{"formula": "H adatom on Ir(111) precovered with 16.5 Si atoms per nm²", "case": "1.03 nm² cell", "xc": "rev-vdW-DF2", "remark": "this method missed its lab check on clean surfaces; the layer has a lower arrangement that the search missed; the layer is metastable", "formation energy referenced to gas-phase H2 [eV]": -0.59, "change in adsorption energy relative to the clean surface (positive = weaker binding) [eV]": -0.09}
{"formula": "the gas-phase dissociative electron attachment e⁻ + H2CN → CH2⁻ + N", "case": "parent molecule: methaniminyl radical", "xc": "B2GP-PLYP-D3(BJ)//ωB97X-D3(BJ)", "remark": "not checked against measurements", "thermochemical threshold Eth(0 K) [eV]": 5.74}
{"formula": "gaseous Htfac⁻", "case": "doublet, anion of: trifluoroacetylacetone (enol)", "xc": "ωB97X-D3(BJ)", "Hirshfeld spin on the OH unit": 0.12, "Hirshfeld spin on the CH unit": 0.00, "Hirshfeld spin on the CH3 unit": 0.04, "Hirshfeld-integrated spin density on the O atom without attached H": 0.17}
{"formula": "amorphous HfO2 with 6.7 OH/nm²", "case": "trimethylamine adsorbed, 1.19 nm² cell, gas at 10 Pa", "xc": "transition-state theory on HSE06-D3(BJ)//r2SCAN+rVV10", "remark": "not checked against measurements; one patch of a glass that a learned potential made", "log10 of the fractional coverage of physisorbed or chemisorbed intact molecules in equilibrium with the gas at 250 °C, not counting reactions": -2.3}